Calculated properties

MoN in Pnma, no. 62, Li-for-Mo substitution, element-rich limits at μ<sub>i</sub> = μ<sub>i</sub>(pure element) or where a vacancy formation energy reaches zero, other compounds neglected by r2SCAN meta-GGA (remark: not checked against measurements; the perfect host can distort, which makes this less sure) -> heat of solution of bulk lithium at the Mo-rich limit -0.79 eV, heat of solution of bulk lithium at the N-rich limit -1.82 eV
bare (10-10) surface of AlN, band of the antisymmetric Al-N stretch of N bonded to three Al and Hf (the 2nd highest in wavenumber of 3 such; one mode per cell) at the reacting site after the step Hf(NMe2)4 → Hf(NMe2)3* + NMe2*, simulation cell of 0.9 nm² by HSE06-D3(BJ) (remark: the product may have lower forms) -> mean bond distance of the stretching bonds 1.887 Å
the reaction BH3* → BH2* + H* on Ir(211) precovered with 14.6 F per nm², 1.09 nm² cell by harmonic transition-state theory on optB88-vdW//rev-vdW-DF2 (remark: the same calculation in rev-vdW-DF2 missed its lab check on clean surfaces' barriers; the layer rearranges into a higher form than its reference, and a lower one may exist; the layer has a lower arrangement that the search missed; the barrier may be far too high, as the path may not begin at the reactant's lowest pose; the saddle has no imaginary mode on a rigid slab; the saddle is mainly another motion than the bond's breaking) -> log10 k<sub>fwd</sub> (s⁻¹) at 200 °C 10.3, log10 k<sub>fwd</sub> (s⁻¹) at 300 °C 10.7, log10 k<sub>fwd</sub> (s⁻¹) at 400 °C 11.1
monoclinic HfO2 in P21/c, W on Hf's site next to a vacancy of O, on the O site with 3 Hf neighbours at a mean 2.08 Å, net spin 3 μB at charge -1 and 2 μB at charge -2 by r2SCAN meta-GGA (remark: the spin is unsure; the carrier changes its orbital on the way; such barriers missed their lab check, and real ones can be far lower) -> E<sub>b</sub> (Marcus), electron capture, q = -1 0.03 eV
bare GaN(000-1)-2×2 surface with Ga adatoms, neutral S atom on N's site, surface supercell of 1.05 nm² by r²SCAN+rVV10 (remark: the polar slab has an unscreened field; the reference has a trapped carrier, so it depends on that one's depth) -> Bader charge of the S atom (in the top atomic layer (a site that bears an adatom)) -1.01 e, Bader charge of the S atom (in the top atomic layer (a threefold site)) -0.95 e, Bader atomic charge of S in layer 3 -1.05 e, net atomic charge of S from Bader analysis, fifth atomic layer -1.06 e
threefold-coordinated Si with two O and one Si neighbours and an unpaired dangling bond, near the SiO<sub>2</sub>/Si(110) interface, 1.4 Å into the amorphous SiO2 from interface 1, total charge 0, reaction: Si-F + H2O → Si-OH + HF by r²SCAN + transition-state theory with a kT/h prefactor (remark: one path at one site in one model; a route with other bond changes is lower; not checked against measurements) -> log10 of the ZPE-corrected forward rate constant in s⁻¹ at 125 °C -8.5, log10 of the ZPE-corrected forward rate constant in s⁻¹ at 400 °C 0.5
gaseous AsMe2(tBu), name: (tert-butyl)dimethylarsine by CCSD(T)//ωB97X-D3(BJ) -> ionization energy without geometry relaxation 8.33 eV, adiabatic ionization energy 7.73 eV
planar-constrained hexagonal h-AlN with 16.7% of the cations replaced by Zn and 16.7% by Ti, in-plane lattice fixed to that of wurtzite (0001) at -2% biaxial strain, one Al<sub>32</sub>Zn<sub>8</sub>Ti<sub>8</sub>N<sub>48</sub> special quasirandom structure by r²SCAN+rVV10 (remark: not checked against measurements) -> relative energy with respect to the wurtzite film 480.5 meV per formula unit
reaction of Rh(CH<sub>2</sub>CHCH<sub>2</sub>)(CO)<sub>2</sub> with CH<sub>3</sub>SH to form Rh(CH<sub>3</sub>S)(CO)<sub>2</sub> and CH<sub>3</sub>CHCH<sub>2</sub> in the gas phase by ωB97X-D3(BJ) -> entropy of the singlet transition state relative to the separated reactants at 298 K and 1 bar -170.9 J/(mol K), ZPE(TS) − ΣZPE(isolated reactants) for the singlet path -2.7 kJ mol⁻¹
rearranged form of fluorinated α-Al2O3(1-102), with terminal F and bridging F, after replacing 1.6 O per nm² by 2 F each, removal of one surface atom as AlF3(g), cell area 1.22 nm² by HSE06//r²SCAN+rVV10 (remark: not checked against measurements; a rebuilt layer, which a real surface needn't reach; an upper bound) -> E<sub>removal</sub> (easiest site found, any ligands from the surface) 2.69 eV
β-ZrF<sub>4</sub>(100) slab with one ZrF<sub>4</sub> unit added, added Zr atom (originally bonded to 6 F) carrying 3 CF3COO (the surface has 3 F fewer), cell area 1.54 nm² by r²SCAN+rVV10 -> net Bader charge on the Zr atom 2.85 e, total Bader charge of the ligands -2.04 e, outward displacement of the Zr atom 0.22 Å, length of the shortest bond between Zr and a surface atom 2.09 Å, number of remaining Zr–surface bonds 3
clean (-111) face of ZrO<sub>2</sub> in the monoclinic phase, F atom (in F3S; bonded to S, and to Zr of the surface; F-S 1.81 Å, F-surface Zr 2.29 Å) of reacted SF4 (split into F3S (on O and Zr) and F (on Zr)), 0.75 nm⁻² coverage by PBEsol ΔSCF on r²SCAN+rVV10 geometries (remark: its lab check passed, but had no case like this; other products may be lower) -> F 1s binding energy (referenced to the vacuum level of the adsorbate-free surface, calibrated to one measured line) 690.87 eV